Computed values

r2SCAN with HSE06 band edges predicts that Ga_B in Al₇BN₈ (Cm) (ordered alloy, elemental reference states for all atomic chemical potentials) (remark: not converged with the cell's size; not checked against measurements) has a defect formation energy E^f for a mid-gap Fermi level of -0.91 eV and a stable charge state q at midgap E_F of 0.00 e.
PBE0-D3(BJ)//ωB97X-D3(BJ) gives gaseous B2(OH)4 (name: tetrahydroxydiboron) an ionization energy without geometry relaxation of 10.66 eV.
r²SCAN gives decohesion at a (0001) layer of beryllium atoms substituting for ruthenium in ruthenium (P6₃/mmc) (3.95 Be atoms/nm² (1 per 4 primitive surface cells), charge-neutral supercell, cleaved between atomic layers 2.13 Å apart) an unrelaxed separation energy at an opening displacement of 0.25 Å of 0.443 J m⁻², an unrelaxed separation energy at an opening displacement of 0.45 Å of 1.116 J m⁻², an unrelaxed separation energy at an opening displacement of 0.52 Å of 1.367 J m⁻², an unrelaxed separation energy at an opening displacement of 0.65 Å of 1.833 J m⁻², an unrelaxed separation energy at an opening displacement of 0.9 Å of 2.666 J m⁻² and an unrelaxed separation energy at an opening displacement of 1.4 Å of 3.912 J m⁻².
r2SCAN+rVV10 predicts that the reaction N(surface) + 3 HF(g) → 3 F(surface) + NH3(g) on (101̄0)-oriented β-phase Si₃N₄ with 3 F in place of each of 1.5 N atoms per nm² of its originally bare surface (1.32 nm² supercell) (remark: not checked against measurements; a rebuilt layer, which a real surface needn't reach) has an average reaction energy from zero to this coverage of -7.94 eV and a mean differential reaction energy over the coverage step from 0.8 per nm² to this coverage of -7.03 eV.